An In atom (with a share of the trapped electrons; neighbours O at 2.17, 2.25, 2.26 and 2.42 Å; nearest metal Zn at 2.65 Å; 3.68 Å from the defect) at an O vacancy holding one H (charge -1; as H on metal; the missing O was bonded to 3 In and 1 Zn; nearest metals In at 2.0 Å, In at 2.1 Å, Zn at 2.4 Å, Zn at 3.2 Å and Zn at 3.2 Å) in amorphous In-Ga-Zn-O (In:Ga:Zn = 2:1:3) was studied in LAK on r2SCAN geometries (remark: such values missed their lab check, which had only other elements; a learned potential made the glass; it may ionize in a larger cell; metals trap two of the electrons, and in HSE06 such forms are almost never as stable as charge +1; includes a lasting rearrangement of the glass), where its nuclear quadrupole interaction constant C_Q(¹¹⁵In) equals -286 MHz and its EFG tensor asymmetry equals 0.61.
cleavage of NiCl2* into NiCl* and Cl* on NiAl(110) with Al/Ni termination and 7.5 preadsorbed Cl per nm² (slab cell with a surface area of 0.94 nm²) was studied in optB88-vdW//rev-vdW-DF2 (remark: this method puts whole depositions too far uphill; an adsorbed state may be short-lived), where its reaction energy E_rxn, non-interacting separate adsorbates equals -0.69 eV.
A Zn atom (bonded to 4 O; to 5 O without the defect; 2.70 Å from the defect) at interstitial H (charge -1; as a hydroxyl; nearest metals Zn at 2.2 Å, Zn at 2.4 Å, Zn at 2.4 Å, Zn at 2.4 Å and Zn at 2.7 Å) in a-GaZnO (Ga:Zn = 1:2) was studied in LAK on r2SCAN geometries (remark: such values missed their lab check; a learned potential made the glass; metals trap two of the electrons, and in HSE06 such forms are almost never as stable as charge +1; includes a lasting rearrangement of the glass), where its ⁶⁷Zn quadrupole coupling C_Q (eQV_zz/h) equals -17.0 MHz.
Mn at the coincidence interface of Ir(111) with two sheets of graphene (one solute atom per 0.83 nm², matched at 13:16 surface cells, rotated by 13.9°, graphene strained by -0.5% and -0.5%) was studied in r2SCAN+rVV10 (remark: not checked against measurements; an idealized interface, with no sites tried inside the graphene), where its free-surface segregation energy from a substitutional site in bulk Ir (negative if bound) (solute on the graphene fracture surface) equals 3.87 eV.
Si on Zr's site next to Ti on Zr's site in monoclinic ZrO2 [P21/c] (charge -1, spin 1/2, about C1 symmetry, nucleus: O with 1 Ti at 2.01 Å and 2 Zr at 2.08 to 2.12 Å, 2.01 Å from the atom with the most spin) was studied in PBEsol on HSE06 geometries, where its ¹⁷O hyperfine coupling (A_xx + A_yy + A_zz)/3 equals 4.80 MHz, its A_dip(¹⁷O) (A∥ = A_iso + 2A_dip) equals -1.98 MHz, its ¹⁷O C_Q equals -1.15 MHz and its ∫(ρ↑ − ρ↓) dV over the atom's Voronoi cell equals 0.010 electrons.
gaseous ZrMeCl2 (name: dichloro(methyl)zirconium) was studied in binary-encounter-Bethe (BEB) theory on G0W0 levels//ωB97X-D3(BJ) (remark: not checked against measurements), where its 8 eV total electron ionisation (EI) cross-section equals 0.0357 Å², its 10 eV total electron ionisation (EI) cross-section equals 0.299 Å², its 12 eV total electron ionisation (EI) cross-section equals 0.749 Å², its 15 eV total electron ionisation (EI) cross-section equals 2.95 Å², its 20 eV total electron ionisation (EI) cross-section equals 6.73 Å² and its 30 eV total electron ionisation (EI) cross-section equals 11.4 Å².
Within r2SCAN, an undercoordinated In with one dangling bond, two bonds to P and one to O near the interface of Al2O3-capped, In-terminated InP(001) (0.4 Å into the InP from interface 2, the lower cation-terminated (001) face of InP against Al2O3, total charge +1, reaction: In-H + H in a bond of the channel → bare In + H2) (remark: one path at one site in one model; the bonds that change differ from those named; the reactants have a lower arrangement; not checked against measurements) is found to have a forward reaction barrier of 0.68 eV and a reaction energy of -0.71 eV.
Zn_Si near the a-SiO2/a-InGaZnO4 interface (model 2) (at a depth of 5.7 Å in amorphous SiO2 from interface 2, 4-fold coordinated by O) was studied in TASK (remark: one site in one model; shallow levels aren't counted), where its most stable defect charge state with the Fermi energy at the amorphous InGaZnO4 valence-band edge equals 0.00 e and its equilibrium charge state at E_F = E_C in a-InGaZnO4 equals -2 e.
The reaction Si-Si + NH3 → Si-NH2 + H-Si of one molecule with one Si-Si bond in amorphous SiOₓ with x = 1.75 (modelled as Si40O70) (at the bond with the lowest transition state found) was studied in PBE0-D3(BJ) on r2SCAN+rVV10 geometries (remark: barely checked against measurements; the glass is a bond-switching model; probably about 0.2 eV too low, to judge by coupled cluster on molecules), where its reaction barrier measured from the molecule's most stable state beside the bond equals 2.06 eV.
Ir_6 supported on hydroxylated α-Al2O3 (0001) with 15.3 bridging OH/nm² (lowest-energy isomer identified, without surface reaction) was studied in PBEsol (remark: the same calculation in r2SCAN+rVV10 missed its lab check; the intact adatom is only metastable), where its energy gain per atom on clustering of isolated adatoms (positive if clustering is favourable) equals 3.48 eV and its adatom detachment energy (one atom, final state an isolated adatom) equals 5.14 eV.
Within HSE06, the point defect Li(Zn) in zinc-blende ZnSe [F-43m, no. 216] (ground-state configuration in each charge state) (remark: not checked against measurements) is found to have a ΔV_rel (q = -1, E_F = E_V) of -1.2 Å³, a V_rel (q = -1, E_F = CBM) of -12.7 Å³, a dΔE_f/dε for (001) in-plane biaxial strain (positive in tension), q = -1, ε_F = 0 at the VBM of 4 meV/% and a ∂E_form/∂ε for [110] uniaxial loading with free lateral relaxation, tensile strain positive, charge -1, Fermi energy at the VBM of 2 meV/%.
Within PBEsol ΔSCF on r2SCAN geometries, a Hf atom (bonded to 5 O at 1.98 to 2.68 Å and 1 N at 2.10 Å; 2.6 Å from the defect's centre; 2.5 Å into the monoclinic HfO2(001) from the electrode's outer plane) at an O vacancy (1.9 Å into the monoclinic HfO2(001) from the electrode's outer plane) in a stack of monoclinic HfO2(001) between TaN(001) electrodes (remark: atoms' shifts narrowly missed their lab check; one small model of the interface; the stack has a lower, rebuilt form; atoms move off their sites; without the defect, a final state screened by an electron from the metal, up to 1 eV under the poorly screened one; a final state screened by an electron from the metal, up to 1 eV under the poorly screened one; the frozen core made Hf's shifts 21% too large in test molecules) is found to have a Hf 4f core-level shift relative to the same atom in the defect-free structure of -0.43 eV, an initial-state Hf 4f binding energy shift relative to the same atom in the defect-free structure of -0.42 eV and a ΔE_B^final(Hf 4f), screening term only, vs. the same atom without the defect of -0.01 eV.
Within PBEsol on r2SCAN+rVV10 geometries, a T-phase (P42/nmc) HfO2 (001) film with 6 layers of metal ions and vacuum on both sides (orientation referred to a 3.6 Å × 3.6 Å × 5.2 Å cell, in-plane strain ε_xx = ε_yy = -1.5%, uncovered faces) (remark: not checked against measurements; it may have no barrier to the lower form; only metastable) is found to have a surface energy per unit area (mean of both faces, relative to the equally strained crystal) of 1.41 J m⁻², an energy with respect to strain-free monoclinic bulk (P21/c) of 525.2 meV per cation and an abs. face-to-face vacuum-level offset of 0.00 eV.
Within HSE06-D3(BJ)//r2SCAN+rVV10, the etch step *ZnF + *O + HF(g) + HF(g) → *ZnF-F + *O-H + HF(g), where F is shared with Zn and Zn (HF splitting its H-F bond over ZnF and O, with a second HF as the proton's relay) on wurtzite-structure ZnO(10-10) fluorinated with 11.9 F/nm² (r(Zn–O) 1.88, 1.93 and 1.99 Å, r(Zn–F) 2.05 Å in the initial state, 1.34 nm² cell) (remark: not checked against measurements; the surface is metastable, as it has a lower form) is found to have a pre-reaction coadsorption energy of the two molecules (negative values indicate binding) of -1.04 eV, a reaction energy ΔE_r (free reactants → free products) of -0.84 eV, an energy of reaction from infinitely separated reactants to surface-bound products prior to desorption of -1.41 eV and a desorption energy of the gas-phase product of 0.57 eV.
Within optB88-vdW//rev-vdW-DF2, SiH3Cl* → SiH2Cl* + H* on Ni/Si-terminated NiSi(111) with 1.9 EtCp/nm² preadsorbed (slab cell with a surface area of 1.54 nm²) (remark: the same calculation in rev-vdW-DF2 missed its lab check on clean surfaces' barriers; an adsorbed state may be short-lived; no saddle, as the path falls straight to the products) is found to have an energy barrier of the proposed pathway from the adsorbed reactant of 0.17 eV.
Within r2SCAN+rVV10, the reaction Ge-H* + MgCp2 → Ge-Mg(C5H5)* + CpH (ligand exchange on a hydrogen-ended surface) on Ge(100)-(2×1), with one H on each dimer atom (1.28 nm² cell) is found to have a d(H–C) at the TS (bond formed) of 1.44 Å, a d(Mg–Ge) at the TS (bond formed) of 2.98 Å, a transition-state interatomic distance of the Ge–H bond broken in the reaction of 1.83 Å, a TS bond length r(Mg–C), shortest of 5 bonds broken in the reaction of 2.38 Å, a length of the longest of 5 scissile Mg–C bonds in the TS geometry of 2.70 Å and a lower bound on ν_imag at the transition state of 760 cm⁻¹.